DFT results

Crystal	Symmetry	Case	Theory	Remark	Result
Pt3Al2	P63/mmc	-	PBEsol	-	DOS near E_F (about ±0.4 eV) 0.213 states/eV per atom
GeP	-	selenium dopant on a phosphorus site in a sheet, 1 out of 24	N12	-	calculated widest band gap in the vicinity of the Fermi level 1.262 eV; calculated HOMO-LUMO gap 0.000 eV
La4Co2Si3Ge	Cm, monoclinic	-	PET-OMat-S (machine-learned potential)	-	E_f -0.64 eV per atom
In5Al2NP6	Cm, monoclinic	-	HLE16	doubtful	mean clamped-ion dielectric constant 8.191; long-wavelength index of refraction (isotropic average) 2.862
Nb5C4N	R-3m, rhombohedral	neutral carbon monovacancy (site 2 of 2), 40-atom cell, chemical potentials of the pure elements	PBEsol	-	defect formation energy 0.32 eV
titanium copper oxide Ti4Cu2O	Fd-3m, cubic	boron dopant on an oxygen site, 1 out of 4	PBEsol	-	substitution energy E_sub 5.24 eV
Ba2Ga2SnGeSb6	Pm, monoclinic	-	GAM	-	calculated E_g 0.00 eV
scandium bismuth sulfide ScBiS3	P21/m, monoclinic	(100) surface, thickness t = 12.2 Å	HISS+SOC	-	conduction band minimum below the vacuum level 6.30 eV
Al5PSbAs3	Cm, monoclinic	-	SCAN	-	electron band mass 0.33 m0
MnAgIn2SeS3	Cm	-	HSE06	-	calculated E_g 0.00 eV
potassium thallium chloride KTlCl2	R3m, rhombohedral	(11-20) surface, thickness t = 8.7 Å	r2SCAN	-	ionization potential 5.76 eV
Pt-Cu-Ga compound PtCu4Ga	P-3m1, trigonal	(11-20) surface, thickness t = 4.1 Å	r2SCAN	-	specific surface energy 1.35 J/m^2